First-principles data

crystal	space group	functional	Sommerfeld coefficient γ in r2SCAN [mJ/(mol K²)]
HfHg	P4/nmm, No. 129	r2SCAN with the coupling to phonons	6.30
TiTaRu₂	Fm3̄m, No. 225	r2SCAN with the coupling to phonons	11.59
La₄Ni₃Sn₄	R3, No. 146	r2SCAN with the coupling to phonons	36.39
Sc2V2C3	C2/m	r2SCAN with the coupling to phonons	10.79